Simulation summary

| Formula | Symmetry | Method | Remark | Result |
|---|---|---|---|---|
| Fe2CoPt | I-4m2 | HISS | doubtful: the cells may be in different spin or electronic states, so their differences needn't come from the stated change | average DOS within approximately ±0.2 eV of the Fermi level 0.291 states/eV per atom; spin polarization ratio near the Fermi energy -40.70 %; maximum site-projected spin moment 3.436 μB |
| intermetallic La2Ir | P-3m1, trigonal | DFT-HSE06 | - | average DOS within approximately ±0.2 eV of the Fermi level 0.623 states/eV per atom; Fermi velocity averaged over the Fermi surface 4.814 10⁵ m/s |